amorphous oxide with a metal composition of In:Ga:Zn = 4:1:1, H atom (neighbours In at 1.77 Å (which has 4 O), Zn at 1.96 Å (4 O); nearest O at 2.38 and 2.48 Å) at interstitial H (charge -1; as H on metal; nearest metals In at 1.8 Å, Zn at 2.0 Å, In at 2.6 Å, Ga at 3.0 Å and Ga at 3.2 Å); r²SCAN (remark: such values missed their lab check, which had only other elements; a learned potential made the glass; usually not the lowest form at this charge); quadrupole coupling C_Q of ²H: 0.056 MHz; field-gradient asymmetry η: 0.17
interstitial O near the monoclinic HfO₂(001)/amorphous SiO₂ interface, in monoclinic-phase HfO₂ at 0.1 Å from interface 1, the +2 state bonding to 1 O and the -2 state to 2 Si; HSE06 (remark: one site in one model; a metastable level; includes a wider rearrangement of the stack; the defect moves or rebonds away from this site; not converged with the cell's size; its depth differs with its charge; this method missed its lab check); transition level above valence band of amorphous SiO2 (+1/0): 1.92 eV; transition level below conduction band of amorphous SiO2 (+1/0): 5.55 eV; transition level above valence band of monoclinic HfO2 (0/-1): 1.94 eV; transition level below conduction band of monoclinic HfO2 (0/-1): 3.75 eV; transition level above valence band of amorphous SiO2 (0/-1): 2.48 eV; transition level below conduction band of amorphous SiO2 (0/-1): 4.99 eV
MgO (Fm-3m), Ga on Mg's site next to Ti on Mg's site, charge 0, spin 1/2, about C2v symmetry, nucleus: Mg with 6 O at 2.01 to 2.12 Å, 5.0 Å from the atom with the most spin, mean of 2 alike; r2SCAN on HSE06 geometries (remark: this charge is never the stable one; the isotropic part lacks core polarization); isotropic ²⁵Mg hyperfine coupling a: 0.80 MHz; axial ²⁵Mg hyperfine coupling b (A∥ = a + 2b): -0.04 MHz
low quartz (SiO₂), Cu interstitial neighboring S incorporated on the O sublattice (Cuᵢ–S_{O}), charge 0, spin 1/2, about C1 symmetry, nucleus: Si with 3 O at 1.63 to 1.66 Å, 1 Cu at 2.26 Å and 1 S at 2.42 Å, 2.26 Å from the atom with the most spin; HSE06 (remark: this charge is never the stable one; the isotropic part lacks core polarization); principal ²⁹Si hyperfine value (smallest in size): -389 MHz; principal ²⁹Si hyperfine value (middle in size): -394 MHz; principal ²⁹Si hyperfine value (largest in size): -459 MHz
SiH₂CH₃(ads) → CH₃(ads) + SiH₂(ads) on ZrSi₂(021) (Si termination, axis order c < a < b); r2SCAN+rVV10//rev-vdW-DF2 (remark: the same calculation in rev-vdW-DF2 missed its lab check; the barrier may be too low, as DFT didn't follow the whole path; a much lower path may exist); activation barrier from the adsorbed reactant: 1.80 eV
amorphous indium gallium oxide with an atomic In:Ga ratio of 1:5, Ga atom (bonded to 4 O; 3.43 Å from the defect) at interstitial H (charge -1; as a hydroxyl; nearest metals Ga at 2.4 Å, Ga at 2.5 Å, Ga at 2.5 Å, Ga at 2.7 Å and Ga at 2.8 Å); LAK on r2SCAN geometries (remark: such values missed their lab check; a learned potential made the glass; metals trap two of the electrons, and in HSE06 such forms are almost never as stable as charge +1; the sign means little, as η is near 1); quadrupole coupling C_Q of ⁷¹Ga: 7.6 MHz
the gas-phase ligand exchange HfI4 + In(CH3)3 → Hf(CH3)I3 + In(CH3)2I; ωB97M-V//ωB97X-D3(BJ) (remark: not checked against measurements); reaction enthalpy at 298 K: -14.5 kJ/mol; Gibbs energy of reaction at 100 °C and 1 bar: -20.6 kJ/mol; Gibbs energy of reaction at 200 °C and 1 bar: -22.9 kJ/mol; Gibbs energy of reaction at 300 °C and 1 bar: -25.5 kJ/mol; Gibbs energy of reaction at 400 °C and 1 bar: -28.2 kJ/mol
amorphous indium zinc oxide with an atomic In:Zn ratio of 2:1, O atom (bonded to 4 In; 2.77 Å from the defect) at an O vacancy holding one H (charge +1; as H on metal; the missing O was bonded to 3 In and 1 Zn; nearest metals In at 2.1 Å, In at 2.2 Å, In at 2.5 Å, Zn at 2.7 Å and In at 3.6 Å); r²SCAN (remark: not checked against measurements; a learned potential made the glass; includes a lasting rearrangement of the glass; without the cell's charged background, about 0.2 eV higher per unit of positive charge; with the core hole its sign may differ); initial-state O 1s binding-energy shift (relative to its element's mean in the defect-free film): 0.17 eV; initial-state O 1s binding-energy shift (relative to the same atom without the defect): 0.23 eV